| crystal | symmetry | system | functional | remark | result |
|---|---|---|---|---|---|
| AlBN<sub>2</sub> | Pm, no. 6 | biaxial ε<sub>∥</sub> = +3.6%, (100) plane | rev-vdW-DF2 | - | V/N 10.0 Å³/atom |
| distrontium germanide | Fm-3m, no. 225 | - | PET-OMAD-S (machine-learned potential) | without LO-TO splitting | maximum zone-center phonon frequency (no LO-TO splitting) 120 cm⁻¹ |